DFT results

At the r2SCAN level, BaAg3In (space group I4mm) (remark: without LO-TO splitting) shows an ω_max(Γ) of 150 cm-1.